- HfO2/SiO2/strained-Si0.75Ge0.25(001) stack (Si in-plane lattice parameter), O atom (bonded to 1 Si at 1.61 Å and 2 Hf at 2.11 to 2.26 Å; 0.4 Å into the amorphous SiO2 from the SiO2/HfO2 interface nearest the channel's lower face) in a stack: PBEsol ΔSCF on HSE06 geometries (remark: atoms' shifts narrowly missed their lab check; one small model of the interface; the alloy is an ordered stand-in) ΔBE(O 1s) vs. the interior mean of the a-SiO2 on the channel's top surface -0.34 eV, initial-state contribution to the O 1s core-level shift relative to the mean line position inside the amorphous SiO2 on the upper face of the channel 0.25 eV, O 1s CLS, final-state part (ref. mean line inside a-SiO2 on top channel face) -0.59 eV
- a 4-atom Mn cluster on monolayer h-BN, unreacted with the surface: DFT (PBEsol) (remark: the same calculation in r2SCAN+rVV10 missed its lab check; the flat form may be barely stable, or a saddle; its magnetic state differs between methods) energy of the heaped or upright form less the flat-lying form 0.48 eV
- surface reaction CoCl2_ads → CoCl_ads + Cl_ads on CoAl(110), Al/Co termination: r²SCAN+rVV10//rev-vdW-DF2 (remark: the same calculation in rev-vdW-DF2 missed its lab check; the energy of spin polarization is rev-vdW-DF2's; may be off by tenths of an eV, from the treatment of spin; may be too high, as its change with spin is borrowed; it probably has a faster way to split; no saddle was found on the path; the slab's lower magnetic state isn't used) energy barrier of the proposed pathway from the adsorbed reactant 0.24 eV
- pair of neutral Ti and Sb atoms in vacuum, lowest-energy state found, μ > 0 for Sb(δ+) polarity: scalar-relativistic r²SCAN electric dipole moment at an internuclear distance of 1.2 Å -2.35 D, electric dipole moment at an internuclear distance of 1.3 Å -2.62 D, electric dipole moment at an internuclear distance of 1.4 Å -2.46 D, electric dipole moment at an internuclear distance of 1.5 Å -1.05 D, electric dipole moment at an internuclear distance of 1.6 Å -1.93 D, electric dipole moment at an internuclear distance of 1.8 Å -3.07 D
- gaseous Si(allyl)Me3⁺, doublet, cation of: (allyl)trimethylsilane: ωB97X-D3(BJ) zero-point energy EZP 4.939 eV
- aqueous [Pb(C3H4N2)(OH)(H2O)2]⁺ ion, distorted seesaw, singlet, ligand bound by 1 ring N, protonated at ring N; ligand, in any protonation state: pyrazole: B3LYP-D4/C-PCM with no outer waters O-H bond distance (most positive H) 0.971 Å, vibrational ZPE 344.2 kJ/mol, coordination number of Pb 4
- ZnSe (zinc monoselenide) [F-43m], intrinsic SF on (111), image separation of 46 Å: TASK on r²SCAN geometries (remark: not checked against measurements; a shift away from the gap comes only from the repetition) calculated band-gap shrinkage -0.006 eV, valence band maximum relative to that of the perfect crystal 0.005 eV, CBM shift relative to the perfect crystal 0.011 eV
- first transition state for Si–O bond cleavage in SiF3-OSiH3 (SiO2 cluster model) by H2SO4 in water, 3 further explicit waters, etchant at 1 mol/L, its parts already together, associative path; at this point: Si-O forms: B3LYP-D4/C-PCM Si-O bond distance (bond to the leaving group) 1.604 Å, imaginary-mode frequency νi (magnitude) 154 1/cm, r(Si–O, forming) 2.185 Å, angle between the forming bond and the leaving-group bond 87 degrees
- 6-cation-layer free-standing (10-10) slab of hexagonal wurtzite AlN (P63mc), (2×1) surface cell of 31 Å², 2 NH3 adsorbed per side: r²SCAN+rVV10 (remark: not checked against measurements) average nearest-neighbour bond length in cation plane 1 counted inwards from the surface (mean of upper and lower faces) 1.877 Å, average nearest-neighbour bond length in cation plane 2 counted inwards from the surface (mean of upper and lower faces) 1.888 Å, average nearest-neighbour bond length in cation plane 3 counted inwards from the surface (mean of upper and lower faces) 1.888 Å
- pair of neutral Y and Sb atoms in vacuum, lowest-lying state found, unrestricted orbitals: scalar-relativistic PBE0 (remark: unlike r2SCAN's) net number of unpaired electrons at 0.45 Å 2, net number of unpaired electrons at 1.6 Å 0.00
- Li-P co-doped wurtzite AlN with 8.33% Li and 8.33% P on the cation sites, zero pressure, one Al40Li4P4N48 SQS: DFT (r2SCAN) (remark: not checked against measurements) a-axis lattice parameter 3.104 Å, lattice parameter c 4.963 Å
- one Hf atom on free-standing monolayer 1H-MoS2 with two neighbouring empty S columns: RPBE on r²SCAN+rVV10 geometries (remark: the same calculation in r2SCAN+rVV10 missed its lab check) saddle-point energy for permeation relative to the free atom -3.34 eV, transition-state energy for passing through the sheet, relative to an adatom on the pristine sheet -1.40 eV
- CF4* on W(110): detailed balance with unit sticking on rev-vdW-DF2 (remark: this method missed its lab check on binding energies) log10 k_des(200 °C) in s⁻¹ 13.5, log10 k_des(300 °C) in s⁻¹ 13.6, log10 k_des(400 °C) in s⁻¹ 13.6
- a-InGaO (In:Ga = 1:2), O atom (bonded to 2 In and 2 Ga; 3.89 Å from the defect) at interstitial H (charge -1; as a hydroxyl; nearest metals In at 2.6 Å, In at 2.7 Å, Ga at 2.9 Å, Ga at 3.0 Å and Ga at 3.2 Å): DFT (r2SCAN) (remark: such values missed their lab check; a learned potential made the glass; metals trap two of the electrons, and in HSE06 such forms are almost never as stable as charge +1; includes a lasting rearrangement of the glass) ¹⁷O QCC (C_Q) -2.72 MHz, electric-field-gradient (EFG) asymmetry η 0.44
- gas-phase dissociation TaEtCl4 → TaEtCl3 + Cl: B2GP-PLYP-D3(BJ)//ωB97X-D3(BJ) (remark: not checked against measurements) dissociation energy at 0 K 3.96 eV
- amorphous Al2O3 with 7.2×10¹⁴ OH/cm², butylphosphonic acid adsorbed, 1.11 nm² supercell: transition-state theory on HSE06-D3(BJ)//r²SCAN+rVV10 (remark: not checked against measurements; one patch of a glass that a learned potential made; the slab has a lower form) activation energy for molecular desorption from the Arrhenius equation at 250 °C 2.56 eV, log10 of the first-order rate constant for molecular desorption in s⁻¹ at 150 °C -8.4, log10 of the first-order rate constant for molecular desorption in s⁻¹ at 250 °C -2.5, log10 of the first-order rate constant for molecular desorption in s⁻¹ at 350 °C 1.4, log10 of the first-order rate constant for molecular desorption in s⁻¹ at 450 °C 4.3
- H-transfer step from adsorbed CH3NCH to the Ru(0001) surface, CH3NCH* → CH3NC* + H*: rev-vdW-DF2 (remark: this method missed its lab check) barrier height from the adsorbed reactant to the transition state 0.75 eV
- gas-phase ion-pair dissociation e⁻ + GeH(OH)3 → Ge(OH)3⁺ + H⁻ + e⁻: B2GP-PLYP-D3(BJ)//ωB97X-D3(BJ) (remark: not checked against measurements) thermodynamic energy threshold E_thr at 0 K 10.60 eV
- self-trapped holes (a peroxide at charge +2) in amorphous InGaZnO4 (cooled at 3 K/ps), on atoms within a few Å of an O site at the top of the valence band, originally bonded to Ga at 1.84 Å, Ga at 1.90 Å, Zn at 1.97 Å, In at 2.22 Å: HSE06 (relaxed in HSE06) (remark: a learned potential made the glass; not checked against measurements, and a related check on crystals missed; one site in one model) transition level ε(0/2+) measured down from the CBM 1.75 eV, transition level ε(0/2+) measured from the VBM 0.94 eV
- free-standing (112) slab of tetragonal (P42/nmc) HfO2 with 7 cation layers, hkl relative to a 3.6 Å × 3.6 Å × 5.2 Å cell, unpassivated: r²SCAN+rVV10 (remark: not checked against measurements; the film left that phase as it relaxed, and what it became depends on the search) average Bader charge per cation in cation layer 1 from the higher-E_vac surface 2.59 e, average Bader charge per cation in cation layer 2 from the higher-E_vac surface 2.63 e, average Bader charge per cation in cation layer 3 from the higher-E_vac surface 2.66 e, average Bader charge per cation in cation layer 4 from the higher-E_vac surface 2.66 e, average Bader charge per cation in cation layer 5 from the higher-E_vac surface 2.66 e, average Bader charge per cation in cation layer 6 from the higher-E_vac surface 2.62 e
- monoclinic ZrO2 [P21/c], interstitial N, charge -1, at a 3-fold site of O, C1 symmetry, atom: the defect's N, with 1 O and 3 Zr as neighbours: DFT (r2SCAN) (remark: the structure may be metastable in r2SCAN) on-site IFC along the stiffest principal axis (rest of the lattice fixed) 24.9 eV/Å², self-force constant along the middle principal axis with the rest of the lattice frozen 20.0 eV/Å², minimum principal value of the onsite force-constant tensor Φii (all other atoms clamped) 11.9 eV/Å²
- quartz (silicon(IV) oxide) [P3221], substitutional P on the Si site next to an O monovacancy, 0 charge state, S = 1/2, symmetry close to C1: hybrid DFT (HSE06) total spin population on the O atoms 0.28 electrons, total spin population on the P atoms 0.28 electrons, total spin population on the Si atoms 0.43 electrons
- MnP-type molybdenum monoarsenide, after r2SCAN structural relaxation, unit cell with b < a < c: hybrid DFT (HSE06) ballistic conductance per unit area across the (111) plane 0.370 ×10¹⁵ S/m²
- gaseous TiCl3(NCO), name: trichloro(isocyanato)titanium: binary-encounter-Bethe (BEB) theory on Hartree-Fock orbitals with an ωB97M-V threshold (remark: not checked against measurements; Hartree-Fock's electronic state may differ from DFT's) electron-impact ionization rate constant (Maxwellian EEDF, Te = 2 eV) 1.7e-16 m³/s, electron-impact ionization rate constant (Maxwellian EEDF, Te = 3 eV) 1.9e-15 m³/s, electron-impact ionization rate constant (Maxwellian EEDF, Te = 5 eV) 1.5e-14 m³/s, electron-impact ionization rate constant (Maxwellian EEDF, Te = 10 eV) 9.3e-14 m³/s
- bixbyite In2O3 [Ia-3]: r²SCAN + 3- and 4-phonon and isotope scattering (remark: not checked against measurements) ⟨τph⁻¹⟩ (0.5 THz, 300 K) 2.6 ns⁻¹, ⟨τph⁻¹⟩ (1 THz, 300 K) 13 ns⁻¹, ⟨τph⁻¹⟩ (1.5 THz, 300 K) 30 ns⁻¹, ⟨τph⁻¹⟩ (2 THz, 300 K) 53 ns⁻¹, ⟨τph⁻¹⟩ (3 THz, 300 K) 110 ns⁻¹, ⟨τph⁻¹⟩ (4 THz, 300 K) 190 ns⁻¹
- amorphous In-Ga-Zn oxide (In:Ga:Zn = 3:1:2), O atom (bonded to 1 In, 2 Ga and 1 Zn at 1.88 to 2.35 Å), defect-free, quenched sample 4: LAK on r²SCAN geometries (remark: such values missed their lab check; a learned potential made the glass) ¹⁷O QCC (C_Q) 2.30 MHz
- Al3Sc (scandium trialuminide) [Pm-3m], substitutional P on the Al site: DFT (PBEsol) (remark: not checked against measurements) E_f − E_f,min for P sites, Al-rich limit bounded by zero native defect formation energy 0.05 eV, E_f − E_f,min for P sites, Sc-rich limit bounded by zero native defect formation energy 0.00 eV, formation energy above that of the most favorable P site, for chemical potentials at the middle of their allowed range 0.00 eV
- reaction chain-C6* → 2 CCC* on Al-terminated γ-TiAl(110), chain-C6: a chain of bare carbon atoms: harmonic transition-state theory on optB88-vdW//rev-vdW-DF2 (remark: the same calculation in rev-vdW-DF2 missed its lab check on barriers) log10(kf/s⁻¹) at 200 °C -0.5, log10(kf/s⁻¹) at 300 °C 2.0, log10(kf/s⁻¹) at 400 °C 3.8, log10 of the reverse rate constant in s⁻¹ at 300 °C, per site at unit coverages -2.8
- diamond cubic elemental silicon, Al at a substitutional site next to a Ni interstitial defect, charge 0, spin 1/2, about Cs symmetry, nucleus: Al with 1 Ni at 2.36 Å and 4 Si at 2.39 to 2.56 Å, part of the defect, 2.36 Å from the atom with the most spin: r²SCAN on HSE06 geometries ²⁷Al CQ 12.8 MHz, N↑ − N↓ in the atom's Voronoi cell 0.103 electrons
- MIM structure with a monoclinic HfO2(010) dielectric, TiN(001) electrodes and 3.7 × 10¹⁴ cm⁻² of excess O, F on O's site (2.0 Å into the monoclinic HfO2(010) from the electrode's outer plane; nearest its centre are F at 0.0 Å, Hf at 2.2 Å and Ti at 2.2 Å) in a stack: PBEsol on r²SCAN geometries (remark: atoms' shifts narrowly missed their lab check; one small model of the interface) initial-state shift in the 1s binding energy of one nitrogen atom caused by the defect centered 3.1 Å away 0.03 eV, initial-state shift in the 1s binding energy of one nitrogen atom caused by the defect centered 3.2 Å away 0.03 eV, initial-state shift in the 2p binding energy of one titanium atom caused by the defect centered 3.3 Å away 0.02 eV
- gaseous OsOF4⁺, doublet, cation of: tetrafluorooxoosmium: ωB97X-D3(BJ) zero-point energy EZP 0.384 eV, minimum harmonic frequency ω_min 101 1/cm, maximum harmonic vibrational wavenumber 1202 1/cm
- aqueous cleavage of the Si-O bond of Si(CH2SiH3)(OH)2-OSiH3 (a cluster model of a low-k film or a silane's monolayer) by HF2⁻, extra explicit waters: 3, etchant: 1 M, mechanism: associative, path: alternative to the lowest found: LC-ωPBE-D3(BJ)/SMD//B3LYP-D4 (remark: this method missed its lab check) free energy of activation ΔG_act (25 °C, max. rise from reactants or any prior minimum) 86.8 kJ/mol